Calculated properties

When VAgGa₂ intermetallic (space group P4/mmm, #123) is calculated with PBEsol, the formation energy per atom is -0.11 eV atom⁻¹.
When SrMgZn₂Al₂ intermetallic (space group P-3m1, #164) is calculated with WC, the formation energy per atom is -0.20 eV atom⁻¹.
We ran LDA on cobalt nickel magnesium nitride (Co₂NiMgN) (space group P4/mmm, #123) (remark: doubtful: it includes the strain energy of another functional's geometry) and found that its formation energy per atom is -0.28 eV atom⁻¹.
When Zr₃RuZn₂ intermetallic (space group P4/mmm, #123) is calculated with HSE06, the formation energy per atom is -0.47 eV atom⁻¹.
We ran OFR2 on Ti₄WCu₃ intermetallic (space group P4/mmm, #123) (remark: doubtful: it includes the strain energy of another functional's geometry) and found that its formation energy per atom is -0.07 eV atom⁻¹.
We ran optB88-vdW on RuPtAl₂ intermetallic (space group P4/mmm, #123) and found that its formation energy per atom is -0.92 eV atom⁻¹.
When magnesium copper oxide (MgCu₂O₃) (space group Pmmn, #59) is calculated with TM, the formation energy per atom is -1.31 eV atom⁻¹.
When ZnHg₃S₃Te (space group Pmn2₁, #31) is calculated with PBEsol, the formation energy per atom is -0.30 eV atom⁻¹.
We ran MACE-MPA-0 (machine-learned potential) on Hf₄MoPd intermetallic (space group P4/mmm, #123) and found that its formation energy per atom is -0.24 eV atom⁻¹.
We ran r2SCAN on Hf4AuC2S (space group P-6m2) and found that its formation energy per atom is -1.16 eV atom⁻¹.
When LaAuZn2Sn (space group Imm2) is calculated with optB88-vdW (remark: doubtful: it includes the strain energy of another functional's geometry), the formation energy per atom is -0.49 eV atom⁻¹.
We ran HSE06 on TiAgSn (space group P63/mmc) (remark: doubtful: it includes the strain energy of another functional's geometry) and found that its formation energy per atom is -0.07 eV atom⁻¹.
We ran OFR2 on Ta₄CSb₂P (space group P-3m1, #164) and found that its formation energy per atom is -0.29 eV atom⁻¹.
When CoMn intermetallic (space group Pm-3m, #221) is calculated with PBEsol, the formation energy per atom is 0.02 eV atom⁻¹.
We ran PBEsol on indium gallium vanadium oxide (InGaV₂O₈) (space group C2/m, #12) and found that its formation energy per atom is -2.14 eV atom⁻¹.
We ran SevenNet-0 (machine-learned potential) on Zn₃Al intermetallic (space group C2/m, #12) and found that its formation energy per atom is 0.01 eV atom⁻¹.